Calculations on a (110)-cut slab of MgTiAgTl (approx. thickness 10 Å, Pb instead of the outermost Tl) with DFT-PBE yield a mean distance to the nearest neighbour of 2.863 Å, a height between the outermost atoms of 8.309 Å and a distance from a replaced site to the nearest atom of the rest of the film of 2.900 Å.

With DFT-PBEsol, we obtain for the (11-20) surface of K4SeTe in R-3m (5.6 Å film) a mean distance to the nearest neighbour of 3.213 Å, a distance between the film's outermost nuclei of 2.991 Å and a shortest distance between two atoms of 3.176 Å.

Calculations on a (010)-cut slab of PtNiSi$_2$ (roughly 12 angstroms thick, using the ordered phase's crystallographic axes, outermost platinum atoms replaced by palladium) with DFT-PBEsol yield a mean distance to the nearest neighbour of 2.319 Å, a height between the outermost atoms of 10.32 Å and a distance from a replaced site to the nearest atom of the rest of the film of 2.376 Å.

With DFT-PBE, we obtain for a (110)-oriented Sc$_3$In$_2$N$_5$ surface in No. 139 (d$_{slab}$ = 4.6 Å) a mean distance to the nearest neighbour of 2.186 Å, a distance between the film's outermost nuclei of 2.405 Å and a shortest distance between two atoms of 2.104 Å.

With DFT-PBEsol, we obtain for a (11$\bar{2}$0)-oriented GaAlNAs surface in No. 156 (d$_{slab}$ = 3.6 Å) a mean distance to the nearest neighbour of 1.959 Å, a distance between the film's outermost nuclei of 2.905 Å and a shortest distance between two atoms of 1.801 Å.

Calculations on a (110)-oriented cobalt metal surface in No. 225 (d$_{slab}$ = 8.7 Å) with DFT-PBE yield a mean distance to the nearest neighbour of 2.389 Å, a distance between the film's outermost nuclei of 7.220 Å and a shortest distance between two atoms of 2.358 Å.

With DFT-PBE, we obtain for a (10$\bar{1}$1)-oriented ε-indium sulphide surface (d$_{slab}$ = 8.2 Å) a mean distance to the nearest neighbour of 2.571 Å, a distance between the film's outermost nuclei of 6.000 Å and a shortest distance between two atoms of 2.543 Å.

Calculations on the (11-20) surface of Y3In2N5 in R-3m (6.9 Å film) with DFT-PBE yield a mean distance to the nearest neighbour of 2.219 Å, a distance between the film's outermost nuclei of 5.157 Å and a shortest distance between two atoms of 2.180 Å.

With DFT-PBE, we obtain for a (10$\bar{1}$0)-oriented 3R-copper indium oxide surface (d$_{slab}$ = 5.8 Å) a mean distance to the nearest neighbour of 1.890 Å, a distance between the film's outermost nuclei of 5.685 Å and a shortest distance between two atoms of 1.761 Å.

With PBE+D3(BJ), we obtain for an isolated sheet of ReSSe in No. 160 (number of layers: 1) a mean distance to the nearest neighbour of 2.445 Å, a height between the outermost atoms of 3.454 Å and a lattice constant a of 3.089 Å.

With DFT-PBE, we obtain for a (001) film of RhGe (about 10 Å thick, with As for the outermost Ge) a mean distance to the nearest neighbour of 2.475 Å, a height between the outermost atoms of 8.753 Å and a distance from a replaced site to the nearest atom of the rest of the film of 2.467 Å.

Calculations on the (110) surface of Pd2BC2 in I4/mmm (4.1 Å film) with DFT-PBE yield a mean distance to the nearest neighbour of 1.702 Å, a distance between the film's outermost nuclei of 2.015 Å and a shortest distance between two atoms of 1.476 Å.

With DFT-PBEsol, we obtain for the (11-20) surface of KCrS2 in R-3m (5.4 Å film) a mean distance to the nearest neighbour of 2.469 Å, a distance between the film's outermost nuclei of 4.691 Å and a shortest distance between two atoms of 2.214 Å.

With DFT-PBEsol, we obtain for a (11$\bar{2}$0)-oriented CoMnN$_2$ surface in No. 160 (d$_{slab}$ = 6.0 Å) (remark: doubtful) a mean distance to the nearest neighbour of 1.748 Å, a distance between the film's outermost nuclei of 4.592 Å and a shortest distance between two atoms of 1.682 Å.

Calculations on the (001) surface of BaPtAs in P213 (6.8 Å film) with DFT-PBE yield a mean distance to the nearest neighbour of 2.694 Å, a distance between the film's outermost nuclei of 5.987 Å and a shortest distance between two atoms of 2.417 Å.

With DFT-PBEsol, we obtain for a (100)-oriented K$_2$HgO$_2$ surface in No. 139 (d$_{slab}$ = 5.8 Å) a mean distance to the nearest neighbour of 2.163 Å, a distance between the film's outermost nuclei of 3.980 Å and a shortest distance between two atoms of 1.975 Å.

With DFT-PBEsol, we obtain for a (001)-oriented body-centered cubic elemental tantalum surface (d$_{slab}$ = 21.3 Å) a mean distance to the nearest neighbour of 2.806 Å, a distance between the film's outermost nuclei of 19.36 Å and a shortest distance between two atoms of 2.733 Å.

Calculations on a (110)-oriented FeCo surface in No. 221 (d$_{slab}$ = 5.9 Å) with DFT-PBEsol yield a mean distance to the nearest neighbour of 2.386 Å, a distance between the film's outermost nuclei of 3.989 Å and a shortest distance between two atoms of 2.348 Å.

With PBE+D3(BJ), we obtain for a sheet of CdCl2 in R-3m (5 layers) a mean distance to the nearest neighbour of 2.656 Å, a height between the outermost atoms of 26.42 Å and a mean spacing of the layers of 5.876 Å.

With DFT-PBE, we obtain for a (001)-oriented rock salt rubidium fluoride surface (d$_{slab}$ = 23.0 Å) a mean distance to the nearest neighbour of 2.846 Å, a distance between the film's outermost nuclei of 20.08 Å and a shortest distance between two atoms of 2.811 Å.

With DFT-PBE, we obtain for a (11$\bar{2}$0)-oriented zinc tin nitride surface in No. 160 (d$_{slab}$ = 8.5 Å) a mean distance to the nearest neighbour of 2.008 Å, a distance between the film's outermost nuclei of 6.954 Å and a shortest distance between two atoms of 1.937 Å.

Calculations on a (001)-oriented B31 nickel monosilicide surface (d$_{slab}$ = 14.1 Å) with DFT-PBE yield a mean distance to the nearest neighbour of 2.287 Å, a distance between the film's outermost nuclei of 12.82 Å and a shortest distance between two atoms of 2.266 Å.

Calculations on a (10$\bar{1}$0)-oriented hexagonal nickel monoantimonide surface (d$_{slab}$ = 3.4 Å) with DFT-PBE yield a mean distance to the nearest neighbour of 2.559 Å, a distance between the film's outermost nuclei of 1.942 Å and a shortest distance between two atoms of 2.559 Å.

Calculations on a (001)-oriented Sc$_3$Al$_2$N$_5$ surface in No. 71 (d$_{slab}$ = 22.8 Å) with DFT-PBEsol yield a mean distance to the nearest neighbour of 2.088 Å, a distance between the film's outermost nuclei of 21.11 Å and a shortest distance between two atoms of 1.959 Å.